Calculated properties

When a neutral indium vacancy defect in Al2 In1 N4 Y1 [I-4] (supercell size: 40 atoms) is calculated with DFT-LDA, the net spin moment of the cell is 2.999 μB and the largest spin moment on one atom is 0.354 μB.

We ran r2SCAN+rVV10 on cadmium replacing iron in Fe1 O3 Rb3 [C2/m] (1 of 4 replaced) and found that its net spin moment of the cell is 4 μB and its largest spin moment on one atom is 3.689 μB.

When tantalum replacing silicon (site 3 of 4) in C3 Hf1 Si2 [P3m1] (1 of 16 replaced) is calculated with AK13, the net spin moment of the cell is 1 μB and the largest spin moment on one atom is 0.208 μB.

When a neutral Sr vacancy in Sr2TlSbO6 [R-3] (30-atom cell) is calculated with DFT (r2SCAN), the net spin moment of the cell is 2 μB and the largest spin moment on one atom is 0.332 μB.

We ran DFT-LDA on Fe substituting for Mn in a sheet of MnS2 (25% Fe) and found that its net spin moment of the cell is 8.92 μB and its largest spin moment on one atom is 2.427 μB.

We ran DFT-LDA on zinc replacing gallium in α-gallium oxide [R-3c] (1 of 16 replaced) and found that its net spin moment of the cell is 1 μB and its largest spin moment on one atom is 0.106 μB.

We ran AM05 on a neutral oxygen vacancy defect (site 5 of 6) in Cu1 O6 W1 Zn2 [P1] (supercell size: 30 atoms) and found that its net spin moment of the cell is 1 μB and its largest spin moment on one atom is 0.440 μB.

When Sb substituting for Si (site 1 of 3) in Zr2Co12Si7 [P-6] (1 in 14) is calculated with DFT (r2SCAN) (remark: doubtful: the moment doesn't fit the electron count, so bands are partly filled on this k-mesh), the net spin moment of the cell is 10.21 μB and the largest spin moment on one atom is 1.237 μB.

We ran DFT (r2SCAN) on a neutral aluminum vacancy defect (site 1 of 6) in Al6 Ga1 N3 P4 [R3m] (supercell size: 42 atoms) (remark: doubtful) and found that its net spin moment of the cell is 0.375 μB and its largest spin moment on one atom is 0.075 μB.

We ran DFT (r2SCAN) on a neutral U vacancy in UAsSb [P4/nmm] (24-atom cell) (remark: doubtful) and found that its net spin moment of the cell is 2.991 μB.

We ran DFT (PBEsol) on As substituting for Se in LiHSe [Cc] (1 in 24) and found that its net spin moment of the cell is 1 μB.

When magnesium replacing titanium in LN-type zinc metatitanate (with 25% magnesium) is calculated with DFT (PBEsol), the net spin moment of the cell is 2 μB and the largest spin moment on one atom is 0.335 μB.

We ran HSE03 on zirconium replacing vanadium in VTe2 (vanadium ditelluride) [P-3m1] (1 of 9 replaced) and found that its net spin moment of the cell is 13.18 μB and its largest spin moment on one atom is 1.967 μB.

When Co substituting for Mn (site 1 of 2) in Mn4CrSe8 [R-3m] (1 in 8) is calculated with HISS, the net spin moment of the cell is 32 μB and the largest spin moment on one atom is 4.513 μB.

We ran DFT-LDA on cadmium replacing chromium in Cr1 H5 Rb2 [P4/mmm] (1 of 4 replaced) (remark: not the ground state) and found that its net spin moment of the cell is 10 μB and its largest spin moment on one atom is 3.215 μB.

We ran vdW-DF-cx on N substituting for Se (next to 2 Pd and 1 Sn) in PdSnSe4 [C2/m] (1 in 24) and found that its net spin moment of the cell is 0.926 μB and its largest spin moment on one atom is 0.617 μB.

When neutral interstitial indium in Al3 Ga1 In3 N7 [R3m] (supercell size: 42 atoms) is calculated with hybrid DFT (HSE06), the net spin moment of the cell is 1 μB and the largest spin moment on one atom is 0.137 μB.

When rhodium replacing cadmium in cinnabar-type cadmium telluride (1 of 12 replaced) is calculated with DFT (PBEsol) (remark: doubtful), the net spin moment of the cell is 0.322 μB and the largest spin moment on one atom is 0.115 μB.

When hafnium replacing tungsten in alpha-tungsten trioxide [P4/ncc] (1 of 8 replaced) is calculated with DFT (r2SCAN) (remark: doubtful: the cell isn't fully relaxed), the net spin moment of the cell is 1.779 μB and the largest spin moment on one atom is 0.166 μB.

We ran DFT (PBEsol) on a neutral P-on-In antisite (next to 2 P and 2 Sb) in In5AlP4Sb2 [Pmm2] (24-atom cell) (remark: doubtful) and found that its net spin moment of the cell is 0.100 μB and its largest spin moment on one atom is 0.024 μB.

When gadolinium replacing lead in altaite (lead telluride) (1 of 16 replaced) is calculated with DFT (PBEsol) (remark: doubtful), the net spin moment of the cell is 7 μB and the largest spin moment on one atom is 6.847 μB.

We ran DFT (r2SCAN) on a neutral indium vacancy defect (next to 1 As and 3 P) in Al5 As4 In2 P3 [P1] (supercell size: 42 atoms) and found that its net spin moment of the cell is 1.013 μB and its largest spin moment on one atom is 0.256 μB.

We ran DFT-LDA on chromium replacing sulfur in GaS (gallium(II) sulfide) [R-3m] (with 7.14% chromium) and found that its net spin moment of the cell is 4 μB and its largest spin moment on one atom is 3.805 μB.

We ran DFT (PBEsol) on iron replacing tellurium (site 5 of 5) in In7 Te10 [R32] (1 of 20 replaced) and found that its net spin moment of the cell is 2 μB and its largest spin moment on one atom is 2.477 μB.